Calculations on Pb_Al in Al2B5N7 [C2, #5] (1 in every 6 substituted) with HSE06 yield an energy of substitution of 10.67 eV.
With HSE12s, we obtain for Ni7PdSb4Zr4 [Pm, #6] (intermediate pair) a DOS near EF (about ±0.4 eV) of 0.442 states/eV per atom.
Calculations on Sr_Y in BaFSe2Y [P4/mmm, #123] (1 in every 8 substituted) with PBEsol (remark: doubtful) yield an energy of substitution of 2.20 eV.
Calculations on the (100) face of Al3Ga2Mg2 [C2/m, #12] (film thickness 9.5 Å) with r2SCAN+D3(BJ) yield a DOS near EF (about ±0.2 eV) of 0.235 states/eV per atom.
Calculations on the (001) face of pyrite-type FeTe2 (film thickness 12.4 Å) with r2SCAN yield an E_vac − E_CBM of 4.44 eV.
With PBEsol, we obtain for Ti_Zr (site 3 of 3) in C3N2Zr5 [C2/m, #12] (1 in every 15 substituted) an energy of substitution of 0.53 eV.
Calculations on Sn_Al (site 2 of 4) in Al8Mo3 [C2/m, #12] (1 in every 24 substituted) with AM05 (remark: doubtful: it includes the strain energy of another functional's geometry) yield an energy of substitution of 1.17 eV.
Calculations on Te5Ti [Cmcm, #63] with MGGAC (remark: doubtful) yield a DOS near EF (about ±0.4 eV) of 0.239 states/eV per atom.
Calculations on the (101) surface of Fe4Zn3 [I4/mmm] (8.6 Å film) with r2SCAN yield an electron work function of 3.82 eV.
With LDA, we obtain for the (010) surface of Y4CuIn [P21/m] (13.9 Å film) a DOS near EF (about ±0.2 eV) of 1.237 states/eV per atom.
With vdW-DF-C09, we obtain for the (010) face of CaClCs2I3 [Immm, #71] (film thickness 15.1 Å) (remark: doubtful: it includes the strain energy of another functional's geometry) a surface energy per unit area of 0.25 J m-2.
Calculations on CuNb2Zn3 [P63/mmc, #194] with vdW-DF-cx (remark: doubtful: it includes the strain energy of another functional's geometry) yield an enthalpy of formation of -0.11 eV/atom.
Calculations on the (10-10) face of Pb6Se5Te [P-3m1, #164] (film thickness 7.5 Å) with MS0 (remark: doubtful: it includes the strain energy of another functional's geometry) yield a surface energy per unit area of 0.35 J m-2.
With PBEsol, we obtain for W_Ti (site 4 of 5) in C2N4Ti5V [Cm, #8] (1 in every 15 substituted) a DOS near EF (about ±0.4 eV) of 0.405 states/eV per atom.
With PBEsol, we obtain for S_N (site 1 of 6) in Al3In5N8 [Pm, #6] (1 in every 16 substituted) an energy of substitution of 0.85 eV.
With PBEsol, we obtain for Mo substituting for Sn in Cu3Sn [P63/mmc] (1 in 6) a DOS near EF (about ±0.4 eV) of 0.397 states/eV per atom.